Compound & Space group & Case & Method & Remark & Result \\
\hline
an O vacancy near the interface of HfO2/SiO2 on Si0.75Ge0.25(001) strained to Si & - & 0.1 Å into the amorphous SiO2 from interface 1, the upper (001) face of Si0.75Ge0.25 against SiO2, at a site bonded to 2 Si & HSE06 & one site in one model; shallow levels aren't counted & thermodynamically stable charge state for all Fermi levels in the Si$_{0.75}$Ge$_{0.25}$ gap 0.00 e \\
a shorted capacitor of tetragonal (P4mm) PbTiO3 (001) between Ni-ended NiAl(001) electrodes & - & 17 cation planes thick, ending in TiO2, CsCl-type NiAl strained to fit the film, abrupt single-domain model & RPBE on r²SCAN+rVV10 geometries & not checked against measurements; carriers spilled into the film in r2SCAN+rVV10, so barriers and fields reflect a pinned band edge, not the interface & electric field across the film thickness (negative when opposing the polarisation) -3.1 MV/cm \\
the aqueous equilibrium [Cu(H2O)4]⁺ + I⁻ ⇌ [CuI(H2O)3] + H2O & - & - & ωB97M-V/C-PCM//B3LYP-D4 with no outer waters & the same calculation in ωB97M-V/SMD missed its lab check & decadic logarithm of the complexation constant at 25 °C 7.7 \\
N(CH$_3$)$_3$ loss from AlH(N(CH$_3$)$_3$)* to give AlH* + N(CH$_3$)$_3$* on ruthenium (0001) & - & - & rev-vdW-DF2 & - & Al-N separation at the saddle point for the dissociating bond 3.30 Å; TS imaginary mode frequency with a frozen slab (absolute value) 82 cm^-1; net Bader charge of the adsorbate at the transition state 0.86 e; ZPVE correction to the forward barrier height -0.09 eV \\
phosphorus–iodine neutral-atom pair in isolation & - & lowest-energy electronic solution found, vs. two non-interacting atoms & scalar-relativistic PBE0 & not checked against measurements & V(r = 0.25 Å) 8368.9 eV; V(r = 0.3 Å) 5588.4 eV; V(r = 0.35 Å) 3834.0 eV; V(r = 0.4 Å) 2693.2 eV; V(r = 0.45 Å) 1953.9 eV; V(r = 0.5 Å) 1461.1 eV \\
clean Si(001)-2×1, with one P atom in the nearest like top site that isn't bonded to the site & - & reaction SiH4(g) → SiH3* + H* (dissociative adsorption) at the two atoms of one dimer (bare Si and bare Si), 2.36 nm² cell & r²SCAN+rVV10 & - & TS distance between the two Si atoms that become bonded 2.83 Å; transition-state interatomic distance of the H–Si bond made in the reaction 1.60 Å; TS bond length of the Si–H bond that is cleaved 1.71 Å; lower bound on the imaginary mode frequency at the first-order saddle point 178 cm^-1 \\
monoclinic InGaZnO$_4$ & P2/m & gallium vacancy (V$_\text{Ga}$), ordered cation arrangement, net magnetization 1 μB (q = 0), 0 μB (q = -1) & HSE06 & one charge is never the lowest (negative U); the same atoms are lower as another defect; the carrier changes its orbital on the way; from an extrapolated curve; such barriers missed their lab check, and real ones can be far lower & classical hole-capture energy barrier from the crossing of the configuration-coordinate curves, initial charge -1 0.03 eV \\
Mo(acac)3(ad) → Mo(acac)2(ad) + acac(ad) at the molybdenum (110) surface & - & acac: acetylacetonate & rev-vdW-DF2 & this method missed its lab check; the barrier may be too low, as DFT didn't follow the whole path; an earlier saddle may be higher & barrier height from the adsorbed reactant to the transition state 1.02 eV; TS energy vs. gas-phase reactant -5.81 eV \\
Al3Ti & I4/mmm & interstitial Al, D022 structure & r2SCAN & not checked against measurements & activation volume of migration along the c axis 4.8 Å³; ν* (Vineyard), ∥ c 5.2 THz; absolute value of the imaginary vibrational frequency at the transition state for the jump along the c axis 4.3 THz \\
the second transition state in the aqueous cleavage of the Si-H bond of Si(GeH3)2(SiH3)-H (a cluster model of SiGe) by HF2⁻ & - & 3 further explicit waters, etchant at 1 mol/L, associative path; at this point: Si-H breaks and H transfer & B3LYP-D4/C-PCM & - & Si–H_LG distance (LG: leaving group) 1.876 Å; absolute value of the imaginary frequency 344 cm^-1 \\
tetragonal Hf$_3$Te$_2$ & I4/mmm & r2SCAN lattice parameters and atomic positions & HSE06 + Boltzmann transport with a constant mean free path & the same calculation in r2SCAN missed its lab check; without dispersion, so weakly bound layers or chains may lie too far apart; so anisotropic that a polycrystal's value can lie far from the mean & Hall carrier density at 295 K from the absolute value of the average Hall coefficient 1.40 ×10²² cm⁻³; μ$_H$/λ at 295 K (mean free path λ in nm) 1.57 cm² V⁻¹ s⁻¹ \\
YF$_3$(010) slab & - & reaction Y* + 3 F* + H(Me2amd)(g) → Y vacancy + YF2(Me2amd)(g) + HF(g) (Me2amd = N,N'-dimethylacetamidinate) at a top Y atom (originally bonded to 8 F), 1.66 nm² supercell & RPBE//r²SCAN+rVV10 & r2SCAN+rVV10 missed its lab check on which materials etch & ΔE$_{rxn}$ per atom removed (overall reaction) 3.68 eV \\
gas-phase reaction InMe2(OiPr) + HF → InMeF(OiPr) + CH4 & - & - & PBE0-D3(BJ) & not checked against measurements; the barrier from the reactants' complex may be much higher & enthalpy of activation at 298 K (one step, relative to separated reactants) 16.3 kJ mol⁻¹; entropy of activation at 298 K and 1 bar (elementary step, from separated reactants) -149 J/(mol K) \\
the gas-phase abstraction TaH3Cp2 + H → TaH2Cp2 + H2 & - & - & PW6B95-D3(BJ)//ωB97X-D3(BJ) & the same calculation in ωB97M-V missed its lab check on activation energies; strong spin-orbit coupling is left out & doublet TS enthalpy relative to isolated reactants (T = 298 K) -5.9 kJ mol⁻¹ \\
m-HfO$_2$ & - & yttrium at the hafnium position (Y$_\text{Hf}$), charge +1, spin 1, about C1 symmetry, nucleus: O with 3 Hf at 2.09 to 2.25 Å and 1 O at 2.38 Å, 3.87 Å from the atom with the most spin & DD-PBE0 on HSE06 geometries & a lower, rearranged state exists & ¹⁷O isotropic hyperfine coupling constant -23.1 MHz; ¹⁷O anisotropic hfi parameter (A∥ − a)/2 -36.1 MHz; nuclear quadrupole coupling constant of ¹⁷O -7.69 MHz; Voronoi atomic spin population ρ 0.456 electrons \\
reaction of the SiGe oxide model cluster Ge(OH)$_3$-OSi(OH)$_3$ with HF and H$_3$O⁺ in water that breaks the Ge–O bond & - & reactants plus 3 explicit H2O, preformed etchant complex conc. 1 M, associative mechanism & ωB97M-V/C-PCM//B3LYP-D4 & this method missed its lab check & maximum Gibbs energy rise from the reactants or any minimum to a later transition state at 25 °C 31.8 kJ mol⁻¹; common logarithm of the transition-state theory (TST) rate per bond per second with 1 molar pre-associated etchant at 25 °C 7.2 \\